Computed values

formula & space group & method & resistivity times mean free path along worst axis [×10⁻¹⁶ Ω m²] \\
\hline
Cu3Ag & P21/m & r2SCAN meta-GGA & 8.56 \\